Calculated properties

Zn5S3Te2 (I-4m2) was studied in PET-OMat-S (machine-learned potential), where its lowest ω_opt(Γ) (< 0 if imaginary) equals 44.52 cm^-1.